First-principles data

r2SCAN run on Σ19 (116)[1-10] symmetric tilt grain boundary in bcc Mo finished: nearest-neighbour Mo–Mo spacing (minimum) = 2.55 angstrom